formula & space group & method & remark & bulk modulus divided by modulus of rigidity & v_l [km/s] & S-wave velocity V_S [km/s] & average speed of sound [km/s] & characteristic Debye temperature Θ [K] & amorphous limit of the lattice thermal conductivity [W/(m K)] \\
\hline
BaLa2Mn2O7 & I4/mmm, No. 139 & r²SCAN+U & metallic, and in good metals electrons carry most of the heat & 2.03 & 6.23 & 3.40 & 3.79 & 475 & 1.3 \\
CaNi2O8P2 & C2/c, No. 15 & r²SCAN+U & - & 2.46 & 5.77 & 2.96 & 3.32 & 434 & 1.3 \\
Au3MgY2 & P-3m1, No. 164 & r2SCAN & metallic, and in good metals electrons carry most of the heat & 4.42 & 3.36 & 1.40 & 1.58 & 170 & 0.44 \\
Cu2NiO2 & C2/c, No. 15 & r²SCAN+U & - & 3.54 & 4.43 & 2.01 & 2.26 & 290 & 0.87 \\
Ni6CuSn & P-6m2 & r2SCAN & metallic, and in good metals electrons carry most of the heat & 2.73 & 5.42 & 2.69 & 3.02 & 396 & 1.2 \\
RuSbO4 & P21/c & r2SCAN & - & 2.22 & 7.20 & 3.82 & 4.27 & 567 & 1.6 \\
copper pyroarsenate (Cu2As2O7) & C2/c, No. 15 & r2SCAN & - & 2.04 & 5.22 & 2.84 & 3.17 & 405 & 1.1 \\
Ag2HgSe2SnTe2 & C2, No. 5 & r²SCAN+rVV10 & - & 3.02 & 2.84 & 1.36 & 1.53 & 146 & 0.32 \\
Co4Ga3Hf & P4/mmm, No. 123 & r2SCAN & metallic, and in good metals electrons carry most of the heat & 1.79 & 5.37 & 3.04 & 3.38 & 431 & 1.2 \\
GaLa3Sb & P2_1/m, No. 11 & r²SCAN+rVV10 & metallic, and in good metals electrons carry most of the heat & 1.64 & 3.74 & 2.17 & 2.41 & 226 & 0.45 \\
GaAlN2 & I-42d & r2SCAN & - & 1.67 & 8.77 & 5.06 & 5.62 & 754 & 2.1 \\
Ba10Ge7O3 & P-6m2 & r2SCAN & metallic, and in good metals electrons carry most of the heat & 1.69 & 3.67 & 2.11 & 2.34 & 222 & 0.45 \\
Ba3CaMg8 & R3m & r2SCAN & metallic, and in good metals electrons carry most of the heat & 1.79 & 3.94 & 2.23 & 2.48 & 231 & 0.46 \\
CrPd4Ag & Pmmm & r2SCAN & metallic, and in good metals electrons carry most of the heat & 3.01 & 4.58 & 2.20 & 2.47 & 297 & 0.82 \\
Ca3GaP3 & Pnma, No. 62 & r2SCAN & - & 1.53 & 5.88 & 3.47 & 3.85 & 404 & 0.89 \\
CoFeRh2 & P4/mmm, No. 123 & r2SCAN & metallic, and in good metals electrons carry most of the heat & 2.31 & 5.80 & 3.04 & 3.40 & 428 & 1.2 \\
NiCr5S8 & P-1 & r2SCAN & metallic, and in good metals electrons carry most of the heat & 1.63 & 6.11 & 3.54 & 3.93 & 458 & 1.1 \\
CuIn2Mg & Cmcm, No. 63 & r2SCAN & metallic, and in good metals electrons carry most of the heat & 2.42 & 3.97 & 2.05 & 2.30 & 252 & 0.61 \\
Ba2MoO6Sr & C2/m, No. 12 & r2SCAN & - & 3.17 & 5.23 & 2.46 & 2.77 & 329 & 0.90 \\
Ba2F6Ni & P-3m1, No. 164 & r²SCAN+U & - & 2.15 & 4.78 & 2.56 & 2.86 & 350 & 0.93 \\
Ca5In6Mg & Immm, No. 71 & r2SCAN & metallic, and in good metals electrons carry most of the heat & 1.87 & 3.78 & 2.11 & 2.35 & 232 & 0.49 \\
B7Fe3O14 & Cc, No. 9 & r²SCAN+U & - & 1.45 & 8.84 & 5.30 & 5.86 & 835 & 2.5 \\
Pd6Sn2Sr3 & Im-3m, No. 229 & r2SCAN & metallic, and in good metals electrons carry most of the heat & 2.15 & 3.72 & 1.99 & 2.22 & 234 & 0.54 \\
TiV2Ga3 & Cmmm & r2SCAN & metallic, and in good metals electrons carry most of the heat & 1.56 & 5.77 & 3.40 & 3.76 & 458 & 1.2 \\
CuO6Y3 & P-1, No. 2 & r2SCAN & - & 2.21 & 6.64 & 3.52 & 3.94 & 500 & 1.4 \\
CoHfNiPt & Pmmm, No. 47 & r2SCAN & metallic, and in good metals electrons carry most of the heat & 1.84 & 4.96 & 2.78 & 3.10 & 384 & 1.0 \\
Cr2F8Mn & I-42m, No. 121 & r²SCAN+U & - & 2.84 & 6.28 & 3.08 & 3.45 & 460 & 1.4 \\
Ca2Co2GeN & Immm, No. 71 & r2SCAN & metallic, and in good metals electrons carry most of the heat & 2.04 & 5.53 & 3.01 & 3.36 & 387 & 0.96 \\
BiF3 & Pnma & r2SCAN & - & 1.84 & 3.66 & 2.05 & 2.28 & 283 & 0.75 \\
Rb3GaF6 & P-1 & r2SCAN & - & 5.09 & 3.47 & 1.37 & 1.55 & 176 & 0.50 \\
palladium selenite (PdSeO3) & P2_1/m, No. 11 & r²SCAN+rVV10 & - & 2.21 & 3.08 & 1.63 & 1.83 & 220 & 0.58 \\
Y2Pd4AlGe3 & P-4m2 & r2SCAN & metallic, and in good metals electrons carry most of the heat & 3.35 & 4.78 & 2.21 & 2.49 & 282 & 0.74 \\